Calculated properties

## monoclinic HfO2 [P21/c], interstitial Ag, in its lowest form at each charge
HSE06 results
remark: not checked against measurements
change in formation energy at a hydrostatic volume change of -1.5% (charge +1, Fermi level at the valence band top): 213 meV
change in formation energy at a hydrostatic volume change of +1.5% (charge +1, Fermi level at the valence band top): -223 meV
change in formation energy at -2% biaxial strain in the (001) plane (charge +1, Fermi level at the valence band top): 324 meV
change in formation energy at +2% biaxial strain in the (001) plane (charge +1, Fermi level at the valence band top): -354 meV
change in formation energy at -1% strain under uniaxial stress along [100] (charge +1, Fermi level at the valence band top): 49 meV
change in formation energy at +1% strain under uniaxial stress along [100] (charge +1, Fermi level at the valence band top): -48 meV